Computed values

Formula, System, Theory, Remark, Result
amorphous phase of In-Ga-Zn-O with 2:3:1 cation stoichiometry, "In atom (neighbours O at 2.08, 2.16, 2.20, 2.28 and 2.31 Å; nearest metal Ga at 3.01 Å; 2.01 Å from the defect) at an O vacancy (charge +1; the missing O was bonded to 2 In and 2 Ga; nearest metals Ga at 1.9 Å, In at 2.0 Å, In at 2.6 Å, Ga at 2.7 Å and Zn at 3.0 Å)", r2SCAN, a learned potential made the glass; this form is never the stable one in HSE06, s contribution to the local spin moment in the PAW sphere 0.045 electrons; p-projected spin density integrated over the atomic PAW sphere 0.042 electrons; atomic d spin population ρd within the PAW radius 0.010 electrons
a-InGaZnO4, "O atom (neighbours Ga at 1.86 Å (which has 4 O), Zn at 1.91 Å (4 O), Ga at 1.93 Å (5 O); 2.43 Å from the defect) at interstitial H (charge 0; as H on metal; nearest metals Zn at 1.8 Å, Zn at 2.4 Å, Ga at 2.4 Å, In at 2.5 Å and In at 2.9 Å)", LAK on r2SCAN geometries, a learned potential made the glass; this form is never the stable one in HSE06, s contribution to the local spin moment in the PAW sphere 0.003 electrons; p-projected spin density integrated over the atomic PAW sphere 0.083 electrons
amorphous phase of In-Ga-Zn-O with 1:1:2 cation stoichiometry, "Zn atom (neighbours O at 1.85, 1.92 and 2.02 Å; H at 1.65 Å; nearest metal Zn at 2.85 Å; 1.65 Å from the defect) at interstitial H (charge 0; as H on metal; nearest metals Zn at 1.6 Å, Zn at 2.1 Å, Zn at 2.8 Å, Zn at 3.2 Å and In at 3.3 Å)", LAK on r2SCAN geometries, a learned potential made the glass; the structure isn't a minimum in HSE06; this form is never the stable one in HSE06, s contribution to the local spin moment in the PAW sphere 0.000 electrons; p-projected spin density integrated over the atomic PAW sphere 0.014 electrons; atomic d spin population ρd within the PAW radius 0.117 electrons
amorphous In-Zn mixed oxide with a molar In-to-Zn ratio of 1:1, "In atom (neighbours O at 2.11, 2.15, 2.26, 2.31 and 2.38 Å; nearest metal Zn at 2.92 Å; 5.19 Å from the defect) with the most spin in its sphere at an O vacancy holding one H (charge 0; as H on metal; the missing O was bonded to 2 In and 2 Zn; nearest metals In at 2.0 Å, Zn at 2.1 Å, In at 2.2 Å, Zn at 2.3 Å and Zn at 3.0 Å)", HSE06 on r2SCAN geometries, a learned potential made the glass; it may ionize in a larger cell; this form is never the stable one in HSE06, s contribution to the local spin moment in the PAW sphere 0.077 electrons; p-projected spin density integrated over the atomic PAW sphere 0.059 electrons; atomic d spin population ρd within the PAW radius 0.013 electrons
a-Ga2O3, "H atom (neighbours Ga at 1.58 Å (which has 3 O); nearest O at 2.79 and 2.94 Å) at an O vacancy holding one H (charge 0; as H on metal; the missing O was bonded to 3 Ga; nearest metals Ga at 1.9 Å, Ga at 2.0 Å, Ga at 2.4 Å, Ga at 3.4 Å and Ga at 3.6 Å)", r2SCAN, a learned potential made the glass; it may ionize in a larger cell; this form is never the stable one in HSE06, s contribution to the local spin moment in the PAW sphere -0.009 electrons
amorphous Ga-Zn mixed oxide with a molar Ga-to-Zn ratio of 1:5, "Zn atom (neighbours O at 1.90, 1.93 and 2.00 Å; nearest metal Zn at 2.62 Å; 1.88 Å from the defect) at an O vacancy holding one H (charge 0; as H on metal; the missing O was bonded to 4 Zn; nearest metals Zn at 1.9 Å, Zn at 1.9 Å, Zn at 1.9 Å, Zn at 2.7 Å and Zn at 2.9 Å)", HSE06 on r2SCAN geometries, a learned potential made the glass; it may ionize in a larger cell; this form is never the stable one in HSE06, s contribution to the local spin moment in the PAW sphere 0.054 electrons; p-projected spin density integrated over the atomic PAW sphere 0.054 electrons; atomic d spin population ρd within the PAW radius 0.013 electrons
amorphous Ga-Zn mixed oxide with a molar Ga-to-Zn ratio of 1:2, "O atom (neighbours Ga at 1.86 Å (which has 4 O), Zn at 1.92 Å (4 O), Zn at 2.15 Å (4 O), Zn at 2.27 Å (4 O); 2.61 Å from the defect) at an O vacancy (charge +1; the missing O was bonded to 4 Zn; nearest metals Zn at 1.7 Å, Zn at 2.1 Å, Zn at 2.1 Å, Zn at 2.6 Å and Zn at 3.2 Å)", HSE06 on r2SCAN geometries, a learned potential made the glass; this form is never the stable one in HSE06, s contribution to the local spin moment in the PAW sphere 0.011 electrons; p-projected spin density integrated over the atomic PAW sphere 0.033 electrons
amorphous phase of In-Ga-Zn-O with 3:1:2 cation stoichiometry, "In atom (neighbours O at 2.07, 2.11, 2.15, 2.19, 2.28 and 2.54 Å; nearest metal Ga at 3.12 Å; 5.23 Å from the defect) at an O vacancy (charge +1; the missing O was bonded to 3 In; nearest metals In at 2.1 Å, In at 2.3 Å, In at 3.0 Å, Zn at 3.4 Å and Zn at 3.4 Å)", LAK on r2SCAN geometries, a learned potential made the glass; it may ionize in a larger cell; this form is never the stable one in HSE06, s contribution to the local spin moment in the PAW sphere 0.003 electrons; p-projected spin density integrated over the atomic PAW sphere 0.000 electrons; atomic d spin population ρd within the PAW radius 0.000 electrons
amorphous In-Zn oxide (In:Zn = 1:3), "Zn atom (neighbours O at 1.89, 1.93, 1.95 and 1.95 Å; nearest metal Zn at 2.73 Å; 4.03 Å from the defect) at interstitial H (charge 0; as H on metal; nearest metals Zn at 1.7 Å, Zn at 2.0 Å, Zn at 2.2 Å, Zn at 2.7 Å and Zn at 2.8 Å)", LAK on r2SCAN geometries, a learned potential made the glass; the structure isn't a minimum in HSE06; this form is never the stable one in HSE06, s contribution to the local spin moment in the PAW sphere 0.001 electrons; p-projected spin density integrated over the atomic PAW sphere 0.004 electrons; atomic d spin population ρd within the PAW radius 0.008 electrons
amorphous In-Ga oxide (In:Ga = 2:1), "In atom (neighbours O at 2.09, 2.10, 2.12, 2.18 and 2.36 Å; nearest metal Ga at 2.89 Å; 5.04 Å from the defect) at an O vacancy (charge +1; the missing O was bonded to 2 In and 1 Ga; nearest metals Ga at 1.9 Å, In at 2.0 Å, In at 2.7 Å, In at 3.3 Å and In at 3.5 Å)", HSE06 on r2SCAN geometries, a learned potential made the glass; it may ionize in a larger cell; this form is never the stable one in HSE06, s contribution to the local spin moment in the PAW sphere 0.006 electrons; p-projected spin density integrated over the atomic PAW sphere 0.003 electrons; atomic d spin population ρd within the PAW radius 0.001 electrons
amorphous Ga-Zn mixed oxide with a molar Ga-to-Zn ratio of 1:1, "Ga atom (neighbours O at 1.82, 1.91 and 1.99 Å; nearest metal Zn at 2.81 Å; 2.94 Å from the defect) with the most spin in its sphere at an O vacancy holding one H (charge 0; as H on metal; the missing O was bonded to 2 Ga and 1 Zn; nearest metals Ga at 1.8 Å, Zn at 2.0 Å, Ga at 2.9 Å, Zn at 3.0 Å and Zn at 3.1 Å)", HSE06 on r2SCAN geometries, a learned potential made the glass; this form is never the stable one in HSE06, s contribution to the local spin moment in the PAW sphere 0.124 electrons; p-projected spin density integrated over the atomic PAW sphere 0.111 electrons; atomic d spin population ρd within the PAW radius 0.010 electrons
amorphous In-Ga mixed oxide with a molar In-to-Ga ratio of 1:1, "In atom (neighbours O at 1.99, 2.05, 2.07 and 2.13 Å; nearest metal In at 3.17 Å; 3.59 Å from the defect) at an O vacancy holding one H (charge 0; as H on metal; the missing O was bonded to 3 In; nearest metals In at 1.9 Å, In at 2.1 Å, Ga at 3.2 Å, In at 3.3 Å and In at 3.5 Å)", HSE06 on r2SCAN geometries, a learned potential made the glass; it may ionize in a larger cell; this form is never the stable one in HSE06, s contribution to the local spin moment in the PAW sphere 0.002 electrons; p-projected spin density integrated over the atomic PAW sphere 0.001 electrons; atomic d spin population ρd within the PAW radius 0.000 electrons
amorphous In-Zn oxide (In:Zn = 2:1), "O atom (neighbours Zn at 2.02 Å (which has 4 O), Zn at 2.03 Å (4 O), In at 2.11 Å (3 O), In at 2.38 Å (6 O); 1.67 Å from the defect) at an O vacancy (charge +1; the missing O was bonded to 1 In and 3 Zn; nearest metals Zn at 1.9 Å, Zn at 2.4 Å, In at 2.4 Å, Zn at 2.5 Å and In at 3.3 Å)", HSE06 on r2SCAN geometries, a learned potential made the glass; this form is never the stable one in HSE06, s contribution to the local spin moment in the PAW sphere 0.008 electrons; p-projected spin density integrated over the atomic PAW sphere 0.088 electrons
amorphous phase of In-Ga-Zn-O with 5:1:6 cation stoichiometry, "H atom (neighbours In at 1.78 Å (which has 4 O); nearest O at 2.45 and 2.47 Å) at an O vacancy holding one H (charge 0; as H on metal; the missing O was bonded to 2 In and 2 Zn; nearest metals In at 2.0 Å, Zn at 2.0 Å, In at 2.2 Å, Zn at 2.7 Å and Ga at 3.6 Å)", r2SCAN, a learned potential made the glass; this form is never the stable one in HSE06, s contribution to the local spin moment in the PAW sphere 0.018 electrons
amorphous In-Ga oxide (In:Ga = 1:2), "In atom (neighbours O at 2.10, 2.16, 2.18, 2.21, 2.23 and 2.45 Å; nearest metal Ga at 3.18 Å; 4.3 Å from the defect) at an O vacancy (charge +1; the missing O was bonded to 1 In and 2 Ga; nearest metals Ga at 1.8 Å, Ga at 2.0 Å, In at 2.3 Å, In at 3.3 Å and Ga at 3.5 Å)", r2SCAN, a learned potential made the glass; it may ionize in a larger cell; this form is never the stable one in HSE06, s contribution to the local spin moment in the PAW sphere 0.005 electrons; p-projected spin density integrated over the atomic PAW sphere 0.002 electrons; atomic d spin population ρd within the PAW radius 0.001 electrons
amorphous Ga-Zn mixed oxide with a molar Ga-to-Zn ratio of 2:1, "Ga atom (neighbours O at 1.78, 1.82, 1.89 and 2.00 Å; nearest metal Ga at 2.75 Å; 2.42 Å from the defect) at an O vacancy (charge +1; the missing O was bonded to 2 Ga and 1 Zn; nearest metals Ga at 1.5 Å, Zn at 2.3 Å, Ga at 2.4 Å, Ga at 3.0 Å and Ga at 3.1 Å)", r2SCAN, a learned potential made the glass; this form is never the stable one in HSE06, s contribution to the local spin moment in the PAW sphere 0.002 electrons; p-projected spin density integrated over the atomic PAW sphere 0.010 electrons; atomic d spin population ρd within the PAW radius 0.008 electrons
amorphous phase of In-Ga-Zn-O with 5:1:3 cation stoichiometry, "Ga atom (neighbours O at 1.79, 1.84 and 1.84 Å; nearest metal In at 3.01 Å; 2.13 Å from the defect) with the most spin in its sphere at an O vacancy (charge +1; the missing O was bonded to 2 In, 1 Ga and 1 Zn; nearest metals Ga at 2.1 Å, In at 2.2 Å, In at 2.5 Å, Zn at 2.5 Å and In at 3.5 Å)", HSE06 on r2SCAN geometries, a learned potential made the glass; the structure isn't a minimum in HSE06; it may ionize in a larger cell; this form is never the stable one in HSE06, s contribution to the local spin moment in the PAW sphere 0.031 electrons; p-projected spin density integrated over the atomic PAW sphere 0.043 electrons; atomic d spin population ρd within the PAW radius 0.014 electrons
amorphous phase of In-Ga-Zn-O with 1:2:1 cation stoichiometry, "H atom (neighbours Zn at 1.78 Å (which has 4 O); nearest O at 2.42 and 2.43 Å) with the most spin in its sphere at interstitial H (charge 0; as H on metal; nearest metals Zn at 1.8 Å, Ga at 2.5 Å, Ga at 2.9 Å, Ga at 3.0 Å and Ga at 3.1 Å)", r2SCAN, a learned potential made the glass; this form is never the stable one in HSE06, s contribution to the local spin moment in the PAW sphere 0.292 electrons
amorphous phase of In-Ga-Zn-O with 4:2:3 cation stoichiometry, "In atom (neighbours O at 2.08, 2.15, 2.16, 2.22 and 2.25 Å; nearest metal In at 3.00 Å; 2.14 Å from the defect) at an O vacancy (charge +1; the missing O was bonded to 3 In; nearest metals In at 2.1 Å, In at 2.1 Å, In at 2.5 Å, Zn at 2.9 Å and In at 3.3 Å)", HSE06 on r2SCAN geometries, a learned potential made the glass; it may ionize in a larger cell; this form is never the stable one in HSE06, s contribution to the local spin moment in the PAW sphere 0.039 electrons; p-projected spin density integrated over the atomic PAW sphere 0.032 electrons; atomic d spin population ρd within the PAW radius 0.010 electrons
amorphous In-Zn oxide (In:Zn = 1:2), "Zn atom (neighbours O at 1.89, 1.95 and 1.99 Å; nearest metal Zn at 2.58 Å; 1.8 Å from the defect) with the most spin in its sphere at an O vacancy (charge +1; the missing O was bonded to 3 In and 2 Zn; nearest metals Zn at 1.8 Å, In at 2.2 Å, In at 2.4 Å, Zn at 2.5 Å and In at 2.7 Å)", LAK on r2SCAN geometries, a learned potential made the glass; it may ionize in a larger cell; this form is never the stable one in HSE06, s contribution to the local spin moment in the PAW sphere 0.050 electrons; p-projected spin density integrated over the atomic PAW sphere 0.053 electrons; atomic d spin population ρd within the PAW radius -0.001 electrons
amorphous phase of In-Ga-Zn-O with 1:3:2 cation stoichiometry, "Ga atom (neighbours O at 1.81, 1.88, 1.92 and 1.92 Å; H at 2.00 Å; nearest metal Ga at 2.86 Å; 1.89 Å from the defect) at an O vacancy holding one H (charge 0; as H on metal; the missing O was bonded to 3 Ga; nearest metals Ga at 1.9 Å, Ga at 1.9 Å, Ga at 2.5 Å, Ga at 3.3 Å and Ga at 3.3 Å)", r2SCAN, a learned potential made the glass; this form is never the stable one in HSE06, s contribution to the local spin moment in the PAW sphere 0.004 electrons; p-projected spin density integrated over the atomic PAW sphere 0.004 electrons; atomic d spin population ρd within the PAW radius 0.002 electrons
amorphous In-Ga-Zn oxide (In:Ga:Zn = 2:1:1), "O atom (neighbours Ga at 1.90 Å (which has 3 O), Zn at 2.02 Å (4 O), In at 2.21 Å (6 O), In at 2.22 Å (6 O); 2.51 Å from the defect) at an O vacancy (charge +1; the missing O was bonded to 1 In and 2 Ga; nearest metals Ga at 1.8 Å, In at 2.0 Å, Ga at 2.2 Å, Zn at 3.4 Å and In at 3.6 Å)", r2SCAN, a learned potential made the glass; this form is never the stable one in HSE06, s contribution to the local spin moment in the PAW sphere 0.005 electrons; p-projected spin density integrated over the atomic PAW sphere 0.039 electrons
amorphous In-Ga mixed oxide with a molar In-to-Ga ratio of 1:5, "Ga atom (neighbours O at 1.81, 1.86 and 1.87 Å; nearest metal Ga at 2.69 Å; 1.21 Å from the defect) at an O vacancy (charge +1; the missing O was bonded to 3 Ga; nearest metals Ga at 1.2 Å, Ga at 1.8 Å, Ga at 3.3 Å, Ga at 3.6 Å and Ga at 3.6 Å)", LAK on r2SCAN geometries, a learned potential made the glass; this form is never the stable one in HSE06, s contribution to the local spin moment in the PAW sphere 0.059 electrons; p-projected spin density integrated over the atomic PAW sphere 0.057 electrons; atomic d spin population ρd within the PAW radius 0.016 electrons
amorphous phase of In-Ga-Zn-O with 1:4:1 cation stoichiometry, "H atom (neighbours Ga at 1.65 Å (which has 3 O), Ga at 1.88 Å (3 O); nearest O at 2.63 and 2.76 Å) at an O vacancy holding one H (charge 0; as H on metal; the missing O was bonded to 2 Ga and 1 Zn; nearest metals Ga at 1.7 Å, Ga at 2.0 Å, Zn at 2.2 Å, Ga at 3.3 Å and Ga at 3.3 Å)", HSE06 on r2SCAN geometries, a learned potential made the glass; it may ionize in a larger cell; this form is never the stable one in HSE06, s contribution to the local spin moment in the PAW sphere 0.022 electrons